Calculations on Co on Ti's site in anatase TiO2 (space group I41/amd) (charge -1, spin 2, about Cs symmetry, nucleus: Co with 6 O at 1.88 to 2.09 Å, part of the defect and with the most spin) with HSE06 hybrid DFT (remark: transition-metal guests' couplings missed their lab check; the orbital term is left out, and may be large) yield a smallest-magnitude principal value of the ⁵⁹Co hyperfine tensor of -68.7 MHz, a ⁵⁹Co HFC principal value A_ii of intermediate magnitude of -211 MHz, a cobalt-59 hyperfine interaction tensor eigenvalue of greatest magnitude of -214 MHz and a core-polarisation part of A_iso(⁵⁹Co) of -208 MHz.